First-principles data

RPBE on r2SCAN geometries gives Pt on W's site in amorphous WN (mean over sites) (remark: not checked against measurements; a learned potential made the glass; some hops end in hardly any well; some hops differ from the host atom's; some hops don't start from their lowest state; only 2 sites gave a value; sites were chosen for an easy hop of the host's atom) a ΔEa vs W self-diffusion, vacancy hop (barrier difference − binding) of -0.16 eV.
PBEsol on r2SCAN geometries gives Sn_W in a-Ni55W45 (site-averaged) (remark: the same calculation in r2SCAN missed its lab check; a learned potential made the glass; only 1 site gave a value; sites were chosen for an easy hop of the host's atom) a ΔEa vs W self-diffusion, vacancy hop (barrier difference − binding) of -1.34 eV.